Calculated properties

1. In₅As₃S₃ [#25], +3.6% biaxial strain in the (010) plane: HSE06 lattice constant a 4.340 Å, lattice constant b 12.37 Å, lattice constant c 6.226 Å, density 4.447 g/cm³, mean distance to the nearest neighbour 2.533 Å, shortest distance from S to its first shell of neighbours 2.394 Å